Calculated properties

non-polar orthorhombic (Pbcn) ZrO2 with S on 6.25% of the anion sites (σ = 0, Zr32O60S4 supercell) was studied in DFT-PBEsol (remark: not checked against measurements), where its shortest pseudocubic lattice parameter equals 5.076 Å, its intermediate edge length of the pseudocubic cell equals 5.241 Å and its longest pseudocubic lattice parameter equals 5.644 Å. antipolar orthorhombic (Pbca) HfO2 with Ba on 6.25% of the cation sites and compensating vacancies on 3.12% of the O sites (clamped to the polar phase's (001) plane at +2% biaxial strain, in its own lowest orientation, one quasi-random Hf30Ba2O62 cell) was studied in DFT (LDA) (remark: not checked against measurements), where its shortest pseudocubic lattice parameter equals 4.888 Å, its intermediate edge length of the pseudocubic cell equals 5.072 Å and its longest pseudocubic lattice parameter equals 5.330 Å. Within r2SCAN+rVV10, Hf0.5Zr0.5O2 in the antipolar orthorhombic phase, space group Pbca (No. 61) (epitaxially strained to the (101) plane of the polar phase at +3% biaxial strain, in its own lowest-energy orientation, single Hf16Zr16O64 SQS) (remark: not checked against measurements) is found to have a shortest pseudocubic lattice parameter of 5.107 Å, an intermediate edge length of the pseudocubic cell of 5.153 Å and a longest pseudocubic lattice parameter of 5.191 Å. Within DFT-r2SCAN, magnesium-doped ZrO2, antipolar orthorhombic phase (Pbca), 6.25% of cation sites doped, 3.12% of oxygen sites vacant as compensation (epitaxially strained to the (001) plane of the polar phase at +2% biaxial strain, in its own lowest-energy orientation, single Zr30Mg2O62 SQS) (remark: not checked against measurements) is found to have a shortest pseudocubic lattice parameter of 4.974 Å, an intermediate edge length of the pseudocubic cell of 5.179 Å and a longest pseudocubic lattice parameter of 5.362 Å. Within DFT-PBEsol, antipolar orthorhombic (Pbca) HfO2 with Y on 12.5% of the cation sites and compensating vacancies on 3.12% of the O sites, with the dopants filling adjacent cation planes in turn, normal to the polar phase's c axis (stress-free, Hf28Y4O62 cell) is found to have a shortest pseudocubic lattice parameter of 5.040 Å, an intermediate edge length of the pseudocubic cell of 5.096 Å and a longest pseudocubic lattice parameter of 5.216 Å. Within r2SCAN+rVV10, Hf0.5Zr0.5O2:Mg (Pca2₁, 6.25% cation-site substitution, 3.12% of O sites vacant for charge balance) (epitaxially strained to the (111) plane of the polar phase at 0% biaxial strain, in its own lowest-energy orientation, single Hf15Zr15Mg2O62 SQS) (remark: not checked against measurements) is found to have a shortest pseudocubic lattice parameter of 5.051 Å, an intermediate edge length of the pseudocubic cell of 5.064 Å and a longest pseudocubic lattice parameter of 5.229 Å. Within DFT-PBEsol, HfO2:Nd (Pca2₁, 6.25% cation-site substitution, 1.56% of O sites vacant for charge balance) (epitaxially strained to the (111) plane of the polar phase at 0% biaxial strain, in its own lowest-energy orientation, single Hf30Nd2O63 SQS) (remark: not checked against measurements) is found to have a shortest pseudocubic lattice parameter of 5.043 Å, an intermediate edge length of the pseudocubic cell of 5.086 Å and a longest pseudocubic lattice parameter of 5.249 Å. the tetragonal (P42/nmc) phase of Hf0.25Zr0.75O2 doped with Ga on 12.5% of cation sites, with 3.12% of the O sites vacant for charge compensation (unstressed, disorder represented by a single Zr21Hf7Ga4O62 quasirandom cell) was studied in r2SCAN+rVV10 (remark: not checked against measurements; the tetragonal cell is distorted, and is tetragonal only on average), where its shortest pseudocubic lattice parameter equals 5.057 Å, its intermediate edge length of the pseudocubic cell equals 5.083 Å and its longest pseudocubic lattice parameter equals 5.146 Å. Within DFT-r2SCAN, scandium-doped HfO2, antipolar orthorhombic phase (Pbca), 12.5% of cation sites doped, 3.12% of oxygen sites vacant as compensation (epitaxially strained to the (001) plane of the polar phase at -2% biaxial strain, in its own lowest-energy orientation, single Hf28Sc4O62 SQS) (remark: not checked against measurements) is found to have a shortest pseudocubic lattice parameter of 4.940 Å, an intermediate edge length of the pseudocubic cell of 5.116 Å and a longest pseudocubic lattice parameter of 5.237 Å. Within r2SCAN+rVV10, the non-polar Pbcn phase of HfO2 with 6.25% of the cations replaced by Ba and 12.5% by Nb (unstressed, disorder represented by a single Hf26Nb4Ba2O64 quasirandom cell) (remark: not checked against measurements) is found to have a shortest pseudocubic lattice parameter of 4.937 Å, an intermediate edge length of the pseudocubic cell of 5.224 Å and a longest pseudocubic lattice parameter of 5.669 Å. Within r2SCAN+rVV10, antipolar orthorhombic (Pbca) Hf0.5Zr0.5O2 co-doped with 3.12 cat.% Y and 3.12 cat.% P (unstressed, disorder represented by a single Hf15Zr15YPO64 quasirandom cell) (remark: not checked against measurements) is found to have a shortest pseudocubic lattice parameter of 5.019 Å, an intermediate edge length of the pseudocubic cell of 5.091 Å and a longest pseudocubic lattice parameter of 5.260 Å. tetragonal P42/nmc HfO2 with Y and V substituting 3.12% and 3.12% of the cations, respectively (unstressed, disorder represented by a single Hf30YVO64 quasirandom cell) was studied in r2SCAN+rVV10 (remark: not checked against measurements; the tetragonal cell is distorted, and is tetragonal only on average), where its shortest pseudocubic lattice parameter equals 5.059 Å, its intermediate edge length of the pseudocubic cell equals 5.067 Å and its longest pseudocubic lattice parameter equals 5.199 Å. Hf0.5Zr0.5O2:Sr (Pca2₁, 6.25% cation-site substitution, 3.12% of O sites vacant for charge balance) (epitaxially strained to the (001) plane of the polar phase at 0% biaxial strain, in its own lowest-energy orientation, single Hf15Zr15Sr2O62 SQS) was studied in r2SCAN+rVV10 (remark: not checked against measurements), where its shortest pseudocubic lattice parameter equals 5.046 Å, its intermediate edge length of the pseudocubic cell equals 5.113 Å and its longest pseudocubic lattice parameter equals 5.275 Å. non-polar orthorhombic (Pbcn) HfO2 with Mg on 3.12% of the cation sites and Mo on 3.12% of the cation sites (stress-free, one quasi-random Hf30MgMoO64 cell) was studied in DFT-r2SCAN (remark: not checked against measurements), where its shortest pseudocubic lattice parameter equals 4.892 Å, its intermediate edge length of the pseudocubic cell equals 5.213 Å and its longest pseudocubic lattice parameter equals 5.738 Å. Within r2SCAN+rVV10, HfO2:Sc (Pca2₁, 6.25% cation-site substitution, 1.56% of O sites vacant for charge balance) (epitaxially strained to the (001) plane of the polar phase at -1% biaxial strain, in its own lowest-energy orientation, single Hf30Sc2O63 SQS) (remark: not checked against measurements) is found to have a shortest pseudocubic lattice parameter of 4.969 Å, an intermediate edge length of the pseudocubic cell of 5.088 Å and a longest pseudocubic lattice parameter of 5.172 Å. Sr:Hf0.5Zr0.5O2, monoclinic P21/c, with Sr on 3.12% of cation sites, compensating V_O on 1.56% and uncompensated V_O on 3.12% of O sites (unstressed, disorder represented by a single Zr16Hf15SrO61 quasirandom cell) was studied in DFT-r2SCAN (remark: not checked against measurements), where its shortest pseudocubic lattice parameter equals 5.136 Å, its intermediate edge length of the pseudocubic cell equals 5.213 Å and its longest pseudocubic lattice parameter equals 5.306 Å. Within r2SCAN+rVV10, antipolar orthorhombic (Pbca) ZrO2 with Zn on 3.12% of the cation sites and compensating vacancies on 1.56% of the O sites (clamped to the polar phase's (111) plane at 0% biaxial strain, in its own lowest orientation, one quasi-random Zr31ZnO63 cell) (remark: not checked against measurements) is found to have a shortest pseudocubic lattice parameter of 5.043 Å, an intermediate edge length of the pseudocubic cell of 5.094 Å and a longest pseudocubic lattice parameter of 5.265 Å. Within DFT-PBEsol, antipolar orthorhombic HfO2 (space group Pbca) with substitutional magnesium at 3.12% of cation sites, charge-compensating vacancies at 1.56% of O sites and uncompensated vacancies at another 1.56% of O sites (unstressed, disorder represented by a single Hf31MgO62 quasirandom cell) (remark: not checked against measurements) is found to have a shortest pseudocubic lattice parameter of 4.987 Å, an intermediate edge length of the pseudocubic cell of 5.049 Å and a longest pseudocubic lattice parameter of 5.205 Å. monoclinic (P21/c) ZrO2 with Ge on 3.12% of the cation sites and Ce on 3.12% of the cation sites (stress-free, one quasi-random Zr30GeCeO64 cell) was studied in r2SCAN+rVV10 (remark: not checked against measurements), where its shortest pseudocubic lattice parameter equals 5.146 Å, its intermediate edge length of the pseudocubic cell equals 5.193 Å and its longest pseudocubic lattice parameter equals 5.349 Å. Within r2SCAN+rVV10, Cr-substituted m-phase Hf0.5Zr0.5O2 (P21/c) with a Cr cation fraction of 18.8% and a compensating O-vacancy fraction of 4.69% (unstressed, disorder represented by a single Hf13Zr13Cr6O61 quasirandom cell) (remark: not checked against measurements) is found to have a shortest pseudocubic lattice parameter of 5.096 Å and an intermediate edge length of the pseudocubic cell of 5.100 Å. Ca-substituted m-phase Hf0.25Zr0.75O2 (P21/c) with a Ca cation fraction of 6.25% and a compensating O-vacancy fraction of 3.12% (unstressed, disorder represented by a single Zr23Hf7Ca2O62 quasirandom cell) was studied in DFT-HSE06 (remark: not checked against measurements), where its shortest pseudocubic lattice parameter equals 5.157 Å, its intermediate edge length of the pseudocubic cell equals 5.214 Å and its longest pseudocubic lattice parameter equals 5.325 Å. Within DFT (LDA), HfO2:La (Pca2₁, 12.5% cation-site substitution, 3.12% of O sites vacant for charge balance) (epitaxially strained to the (001) plane of the polar phase at -2% biaxial strain, in its own lowest-energy orientation, single Hf28La4O62 SQS) (remark: not checked against measurements) is found to have a shortest pseudocubic lattice parameter of 4.948 Å, an intermediate edge length of the pseudocubic cell of 5.107 Å and a longest pseudocubic lattice parameter of 5.258 Å. Hf0.5Zr0.5O2:Zn (Pca2₁, 3.12% cation-site substitution, 1.56% of O sites vacant for charge balance) (epitaxially strained to the (001) plane of the polar phase at -2% biaxial strain, in its own lowest-energy orientation, single Zr16Hf15ZnO63 SQS) was studied in DFT-r2SCAN (remark: not checked against measurements), where its shortest pseudocubic lattice parameter equals 4.948 Å, its intermediate edge length of the pseudocubic cell equals 5.155 Å and its longest pseudocubic lattice parameter equals 5.281 Å. Within DFT-HSE06, tetragonal P42/nmc HfO2 with Y and V substituting 6.25% and 6.25% of the cations, respectively (unstressed, disorder represented by a single Hf28Y2V2O64 quasirandom cell) (remark: not checked against measurements; the tetragonal cell is distorted, and is tetragonal only on average) is found to have a shortest pseudocubic lattice parameter of 5.073 Å, an intermediate edge length of the pseudocubic cell of 5.089 Å and a longest pseudocubic lattice parameter of 5.214 Å. Within DFT (LDA), antipolar orthorhombic (Pbca) ZrO2 with La on 6.25% of the cation sites, compensating vacancies on 1.56% of the O sites and uncompensated vacancies on 3.12% of the O sites (stress-free, one quasi-random Zr30La2O61 cell) (remark: not checked against measurements) is found to have a shortest pseudocubic lattice parameter of 5.001 Å, an intermediate edge length of the pseudocubic cell of 5.057 Å and a longest pseudocubic lattice parameter of 5.234 Å. Within DFT-HSE06, tetragonal (P42/nmc) ZrO2 with Y on 6.25% of the cation sites and W on 3.12% of the cation sites (stress-free, one quasi-random Zr29Y2WO64 cell) (remark: not checked against measurements) is found to have a shortest pseudocubic lattice parameter of 5.090 Å, an intermediate edge length of the pseudocubic cell of 5.107 Å and a longest pseudocubic lattice parameter of 5.196 Å. antipolar orthorhombic (Pbca) Hf0.5Zr0.5O2 with Se on 1.56% of the anion sites (unstressed, disorder represented by a single Hf16Zr16O63Se quasirandom cell) was studied in DFT-PBEsol (remark: not checked against measurements), where its shortest pseudocubic lattice parameter equals 5.032 Å, its intermediate edge length of the pseudocubic cell equals 5.072 Å and its longest pseudocubic lattice parameter equals 5.254 Å. Within DFT (LDA), polar orthorhombic (Pca21) ZrO2 with Ti on 12.5% of the cation sites (clamped to the polar phase's (001) plane at +2% biaxial strain, in its own lowest orientation, one quasi-random Zr28Ti4O64 cell) (remark: not checked against measurements) is found to have a shortest pseudocubic lattice parameter of 4.921 Å, an intermediate edge length of the pseudocubic cell of 5.071 Å and a longest pseudocubic lattice parameter of 5.289 Å. Within DFT-PBEsol, antipolar o-Hf0.5Zr0.5O2 (Pbca) doped with 3.12 cat.% Sc and with H on 1.56% of the anion sites (unstressed, disorder represented by a single Zr16Hf15ScO63H quasirandom cell) (remark: not checked against measurements) is found to have a shortest pseudocubic lattice parameter of 5.005 Å, an intermediate edge length of the pseudocubic cell of 5.060 Å and a longest pseudocubic lattice parameter of 5.229 Å. Within DFT-r2SCAN, tetragonal (P42/nmc) HfO2 with Sr on 3.12% of the cation sites, compensating vacancies on 1.56% of the O sites and uncompensated vacancies on 3.12% of the O sites (stress-free, one quasi-random Hf31SrO61 cell) (remark: not checked against measurements; the tetragonal cell is distorted, and is tetragonal only on average) is found to have a shortest pseudocubic lattice parameter of 5.084 Å, an intermediate edge length of the pseudocubic cell of 5.094 Å and a longest pseudocubic lattice parameter of 5.159 Å. Within DFT-r2SCAN, tetragonal P42/nmc Hf0.5Zr0.5O2 co-doped with La on 6.25% of cation sites and H on 3.12% of anion sites (unstressed, disorder represented by a single Hf15Zr15La2O62H2 quasirandom cell) (remark: not checked against measurements) is found to have a shortest pseudocubic lattice parameter of 5.114 Å, an intermediate edge length of the pseudocubic cell of 5.129 Å and a longest pseudocubic lattice parameter of 5.238 Å. N-doped monoclinic HfO2 (P21/c) with N on 3.12% of anion sites and charge-compensating vacancies on 1.56% of O sites (clamping: polar-phase (001) plane at 0% biaxial strain, orientation: lowest in energy for this phase, cell: Hf32O61N2) was studied in DFT-PBEsol (remark: not checked against measurements), where its shortest pseudocubic lattice parameter equals 5.020 Å, its intermediate edge length of the pseudocubic cell equals 5.224 Å and its longest pseudocubic lattice parameter equals 5.271 Å.